When a free-standing 2D crystal of SnZrSe3S is calculated with RPBE (remark: doubtful: it includes the strain energy of another functional's geometry), the energy of mixing from ZrSnS4 and ZrSnSe4 as such sheets is -5.843 meV/atom.

When a free-standing 2D crystal of Sn2Zr2Se5S3 is calculated with HSE06 (remark: doubtful: it includes the strain energy of another functional's geometry), the energy of mixing from ZrSnS4 and ZrSnSe4 as such sheets is -3.268 meV/atom.